transition-state theory on r2SCAN+rVV10 gives the reaction Ru(tmm)(CO)3 → Ru(tmm)(CO)2* + CO (Ru(tmm)(CO)3 = tricarbonyl(trimethylenemethane)ruthenium) at a full inhibitor layer of butanethiol (bound by BuSH + F* → C4H9S* + HF; 4.2 per nm²) on amorphous HfO2 with a surface F density of 6.7 nm⁻² (1.19 nm² cell, gas at 10 Pa) (remark: not checked against measurements; a higher saddle may lie on the way; a surface atom is drawn up, over an unknown barrier; an unconfirmed saddle; one patch of a glass that a learned potential made; the slab has a lower form; with estimated vibrations) a log10 of net reaction events per site per second at 150 °C, disregarding competing reactions of -31.4, a log10 of net reaction events per site per second at 250 °C, disregarding competing reactions of -25.6 and a log10 of net reaction events per site per second at 350 °C, disregarding competing reactions of -21.6.